DFT results

Crystal; System; Functional; Remark; Desorption energy of the volatile etch product [eV]
α-AlF3(01-12) at its sixfold-coordinated site; reaction Al(CH3)3* → Al vacancy + Al(CH3)3(g) at a top Al atom (originally bonded to 6 F), 1.92 nm² cell; rev-vdW-DF2//r2SCAN+rVV10; not checked against measurements; 2.97
fluorinated m-ZrO2(-111) with 18.0 F/nm²; "reaction Zr(Me2amd)3* + F* → Zr vacancy + ZrF(Me2amd)3(g) (Me2amd = N,N'-dimethylacetamidinate) at a top Zr atom (originally bonded to 6 F; already out on the surface, 6.4 Å from its lattice site), in a rebuilt form of the surface, 1.33 nm² cell"; HSE06-D3(BJ)//r2SCAN+rVV10; "not checked against measurements; the surface has many rebuilt forms, and lower ones may exist; the surface is metastable, as it has a lower form"; 4.16
β-ZrF4(100) slab; reaction Zr(OiPr)4* → Zr vacancy + Zr(OiPr)4(g) at a top Zr atom (originally bonded to 6 F), 1.54 nm² cell; ωB97M-V//r2SCAN+rVV10; "not checked against measurements; a state may be metastable"; 4.31
ZnF2(110) surface; reaction Zn(PEt3)* + 2 F* → Zn vacancy + ZnF2(PEt3)(g) at a top Zn atom (originally bonded to 5 F), 1.65 nm² cell; ωB97M-V//r2SCAN+rVV10; not checked against measurements; 4.83
SnF4(001) surface; reaction Sn(Me2amd)2* + 2 F* → Sn vacancy + SnF2(Me2amd)2(g) (Me2amd = N,N'-dimethylacetamidinate) at a top Sn atom (originally bonded to 6 F), 1.65 nm² cell; r2SCAN+rVV10; not checked against measurements; 4.74
GaF3(01-12) (5-fold-coordinated site); reaction GaH* + 2 F* → Ga vacancy + GaHF2(g) at a top Ga atom (originally bonded to 5 F), 2.01 nm² cell; HSE06-D3(BJ)//r2SCAN+rVV10; "not checked against measurements; a state may be metastable"; 3.30
CuCl(110) surface; reaction Cu(hfac)* → Cu vacancy + Cu(hfac)(g) at a top Cu atom (originally bonded to 3 Cl), 1.60 nm² cell; ωB97M-V//r2SCAN+rVV10; "not checked against measurements; the whole slab distorted, so it may not be the real surface"; 2.01
amorphous ZrF4; reaction ZrH4* → Zr vacancy + ZrH4(g) at a top Zr atom (originally bonded to 6 F), 1.39 nm² cell; HSE06-D3(BJ)//r2SCAN+rVV10; "not checked against measurements; one site of one small amorphous model"; 4.39
InF3(01-12) surface; reaction In(OH)2* + F* → In vacancy + InF(OH)2(g) at a top In atom (originally bonded to 6 F), 1.17 nm² cell; r2SCAN+rVV10; not checked against measurements; 5.35
fluorinated rutile SnO2(110), with 9.3 F per nm²; reaction Sn(SCH3)2* + 2 F* → Sn vacancy + SnF2(SCH3)2(g) at a top Sn atom (originally bonded to 5 O and 1 F), 1.29 nm² cell; r2SCAN+rVV10; "not checked against measurements; a state may be metastable; sensitive to the slab's thickness"; 3.38
amorphous HfOF2 model; reaction Hf(C2H5)4* → Hf vacancy + Hf(C2H5)4(g) at a top Hf atom (originally bonded to 6 F), 1.39 nm² cell; ωB97M-V//r2SCAN+rVV10; "not checked against measurements; one site of one small amorphous model"; 2.69
CoF2(110) surface; reaction Co(hfac)* + F* → Co vacancy + CoF(hfac)(g) at a top Co atom (originally bonded to 5 F), 1.25 nm² cell; RPBE//r2SCAN+rVV10; "not checked against measurements; its electronic state is in doubt"; 0.69
YF3(010) with a single extra YF3 formula unit; reaction Y(acac)2* + F* → YF(acac)2(g) at the added Y atom (originally bonded to 6 F), 1.66 nm² cell; r2SCAN+rVV10; not checked against measurements; 2.73
fluorinated α-Al2O3(0001) with 10.2 F/nm²; reaction Al(SCH3)3* → Al vacancy + Al(SCH3)3(g) at a top Al atom (originally bonded to 3 F and 3 O), in a rebuilt form of the surface, 1.37 nm² cell; rev-vdW-DF2//r2SCAN+rVV10; "not checked against measurements; a state may be metastable; the surface has many rebuilt forms, and lower ones may exist"; 5.18
fluorinated (111)-oriented slab of bixbyite Y2O3 with 3.1 × 10¹⁴ fluorine atoms per cm²; reaction Y(NMe2)* + 2 F* → Y vacancy + YF2(NMe2)(g) at a top Y atom (originally bonded to 3 O and 3 F), 1.94 nm² cell; ωB97M-V//r2SCAN+rVV10; not checked against measurements; 8.44